First-principles data

trigonal Sc2Hf3N4 (P-3m1) by the Boltzmann equation for a metal (on r2SCAN's electron-phonon coupling, with PBEsol's spin-orbit correction) → conduction-electron mean free path at 300 K calculated with r2SCAN plus any correction for spin-orbit interaction 4.8 nm, ρ_ph(300 K) 53.39 μΩ cm, ρ(300 K) for 8 nm × 8 nm wire (r2SCAN, SOC-corrected where applicable) 78.9 μΩ cm, electron transport relaxation time τ_tr at 300 K (Drude model, r2SCAN, incl. any SOC correction) 10.0 fs, ratio of worst-direction to best-direction resistivity in r2SCAN, after any SOC correction 1.08, electrical resistivity due to phonon scattering at 300 K in the direction of highest conductivity (r²SCAN plus any spin-orbit coupling correction) 50.61 μΩ cm
hexagonal Zr10In3Bi3 (P-62m) by the Boltzmann equation for a metal (on r2SCAN's electron-phonon coupling, with PBEsol's spin-orbit correction) → conduction-electron mean free path at 300 K calculated with r2SCAN plus any correction for spin-orbit interaction 3.7 nm, r2SCAN electron-phonon resistivity at 300 K, SOC-corrected where applicable 85.80 μΩ cm, ρ(300 K) for 8 nm × 8 nm wire (r2SCAN, SOC-corrected where applicable) 60.3 μΩ cm, electron transport relaxation time τ_tr at 300 K (Drude model, r2SCAN, incl. any SOC correction) 11.3 fs, ratio of worst-direction to best-direction resistivity in r2SCAN, after any SOC correction 2.66, electrical resistivity due to phonon scattering at 300 K in the direction of highest conductivity (r²SCAN plus any spin-orbit coupling correction) 50.08 μΩ cm
trigonal Li3Cu2Al4 (P-3m1) by phonons alone in r2SCAN, at 300 K → conduction-electron mean free path at 300 K calculated with r2SCAN plus any correction for spin-orbit interaction 33.6 nm, r2SCAN electron-phonon resistivity at 300 K, SOC-corrected where applicable 5.95 μΩ cm
monoclinic Rh4Ge3As (Pm) by phonons alone in r2SCAN, at 300 K → conduction-electron mean free path at 300 K calculated with r2SCAN plus any correction for spin-orbit interaction 5.4 nm, ρ_ph(300 K) 45.22 μΩ cm
orthorhombic PdSn4 (Ccce) by the Boltzmann equation for a metal (on r2SCAN's electron-phonon coupling, with PBEsol's spin-orbit correction) → conduction-electron mean free path at 300 K calculated with r2SCAN plus any correction for spin-orbit interaction 6.8 nm, ρ_ph(300 K) 32.95 μΩ cm, ρ(300 K) for 8 nm × 8 nm wire (r2SCAN, SOC-corrected where applicable) 50.1 μΩ cm, electron transport relaxation time τ_tr at 300 K (Drude model, r2SCAN, incl. any SOC correction) 8.0 fs, ratio of worst-direction to best-direction resistivity in r2SCAN, after any SOC correction 1.12, electrical resistivity due to phonon scattering at 300 K in the direction of highest conductivity (r²SCAN plus any spin-orbit coupling correction) 31.20 μΩ cm
tetragonal Ta8Mo (I4/mmm) by the Boltzmann equation for a metal (on r2SCAN's electron-phonon coupling, with PBEsol's spin-orbit correction) → conduction-electron mean free path at 300 K calculated with r2SCAN plus any correction for spin-orbit interaction 3.3 nm, ρ_ph(300 K) 22.16 μΩ cm, ρ(300 K) for 8 nm × 8 nm wire (r2SCAN, SOC-corrected where applicable) 19.9 μΩ cm, electron transport relaxation time τ_tr at 300 K (Drude model, r2SCAN, incl. any SOC correction) 5.5 fs, ratio of worst-direction to best-direction resistivity in r2SCAN, after any SOC correction 1.87, electrical resistivity due to phonon scattering at 300 K in the direction of highest conductivity (r²SCAN plus any spin-orbit coupling correction) 15.30 μΩ cm
Sc4S3 (Cmmm) by phonons alone in r2SCAN, at 300 K → conduction-electron mean free path at 300 K calculated with r2SCAN plus any correction for spin-orbit interaction 5.2 nm, ρ_ph(300 K) 47.00 μΩ cm
hexagonal Ti5GaSb3 (P63/mcm) by the Boltzmann equation for a metal (on r2SCAN's electron-phonon coupling, with PBEsol's spin-orbit correction) → conduction-electron mean free path at 300 K calculated with r2SCAN plus any correction for spin-orbit interaction 4.7 nm, ρ_ph(300 K) 80.44 μΩ cm, ρ(300 K) for 8 nm × 8 nm wire (r2SCAN, SOC-corrected where applicable) 100.4 μΩ cm, electron transport relaxation time τ_tr at 300 K (Drude model, r2SCAN, incl. any SOC correction) 18.0 fs, ratio of worst-direction to best-direction resistivity in r2SCAN, after any SOC correction 1.21, electrical resistivity due to phonon scattering at 300 K in the direction of highest conductivity (r²SCAN plus any spin-orbit coupling correction) 71.15 μΩ cm
B2 MgTl (Pm-3m) by the Boltzmann equation for a metal (on r2SCAN's electron-phonon coupling, with PBEsol's spin-orbit correction) → conduction-electron mean free path at 300 K calculated with r2SCAN plus any correction for spin-orbit interaction 8.9 nm, r2SCAN electron-phonon resistivity at 300 K, SOC-corrected where applicable 12.03 μΩ cm, ρ(300 K) for 8 nm × 8 nm wire (r2SCAN, SOC-corrected where applicable) 20.1 μΩ cm, electron momentum relaxation time at 300 K (Drude model) 5.62 fs, ratio of worst-direction to best-direction resistivity in r2SCAN, after any SOC correction 1.00, electrical resistivity due to phonon scattering at 300 K in the direction of highest conductivity (r²SCAN plus any spin-orbit coupling correction) 12.03 μΩ cm
antiperovskite Ti3InC by phonons alone in r2SCAN, at 300 K → conduction-electron mean free path at 300 K calculated with r2SCAN plus any correction for spin-orbit interaction 4.0 nm, ρ_ph(300 K) 43.12 μΩ cm
monoclinic Ti3Ta2C4 (C2/m) by the Boltzmann equation for a metal (on r2SCAN's electron-phonon coupling, with PBEsol's spin-orbit correction) → conduction-electron mean free path at 300 K calculated with r2SCAN plus any correction for spin-orbit interaction 7.4 nm, r2SCAN electron-phonon resistivity at 300 K, SOC-corrected where applicable 34.23 μΩ cm, ρ(300 K) for 8 nm × 8 nm wire (r2SCAN, SOC-corrected where applicable) 42.1 μΩ cm, electron transport relaxation time τ_tr at 300 K (Drude model, r2SCAN, incl. any SOC correction) 17.2 fs, ratio of worst-direction to best-direction resistivity in r2SCAN, after any SOC correction 2.21, electrical resistivity due to phonon scattering at 300 K in the direction of highest conductivity (r²SCAN plus any spin-orbit coupling correction) 24.99 μΩ cm
trigonal ScTi2N3 (P-3m1) by phonons alone in r2SCAN, at 300 K → conduction-electron mean free path at 300 K calculated with r2SCAN plus any correction for spin-orbit interaction 4.8 nm, r2SCAN electron-phonon resistivity at 300 K, SOC-corrected where applicable 27.20 μΩ cm
tetragonal YHfPt6 (P4/mmm) by the Boltzmann equation for a metal (on r2SCAN's electron-phonon coupling, with PBEsol's spin-orbit correction) → conduction-electron mean free path at 300 K calculated with r2SCAN plus any correction for spin-orbit interaction 15.7 nm, r2SCAN electron-phonon resistivity at 300 K, SOC-corrected where applicable 18.10 μΩ cm, ρ(300 K) for 8 nm × 8 nm wire (r2SCAN, SOC-corrected where applicable) 33.1 μΩ cm, electron transport relaxation time τ_tr at 300 K (Drude model, r2SCAN, incl. any SOC correction) 22.3 fs, ratio of worst-direction to best-direction resistivity in r2SCAN, after any SOC correction 1.13, electrical resistivity due to phonon scattering at 300 K in the direction of highest conductivity (r²SCAN plus any spin-orbit coupling correction) 17.42 μΩ cm
tetragonal ordered W0.5Mo0.5Si2 (P4/mmm) by the Boltzmann equation for a metal (on r2SCAN's electron-phonon coupling, with PBEsol's spin-orbit correction) → conduction-electron mean free path at 300 K calculated with r2SCAN plus any correction for spin-orbit interaction 43.6 nm, ρ_ph(300 K) 13.73 μΩ cm, ρ(300 K) for 8 nm × 8 nm wire (r2SCAN, SOC-corrected where applicable) 38.7 μΩ cm, electron transport relaxation time τ_tr at 300 K (Drude model, r2SCAN, incl. any SOC correction) 63.5 fs, ratio of worst-direction to best-direction resistivity in r2SCAN, after any SOC correction 1.43, electrical resistivity due to phonon scattering at 300 K in the direction of highest conductivity (r²SCAN plus any spin-orbit coupling correction) 10.96 μΩ cm
tetragonal Zr12AgAl3 (P4/mmm) by phonons alone in r2SCAN, at 300 K → conduction-electron mean free path at 300 K calculated with r2SCAN plus any correction for spin-orbit interaction 2.1 nm, r2SCAN electron-phonon resistivity at 300 K, SOC-corrected where applicable 90.46 μΩ cm
tetragonal LaGa2Al2 (I4/mmm) by phonons alone in r2SCAN, at 300 K → conduction-electron mean free path at 300 K calculated with r2SCAN plus any correction for spin-orbit interaction 6.7 nm, r2SCAN electron-phonon resistivity at 300 K, SOC-corrected where applicable 20.73 μΩ cm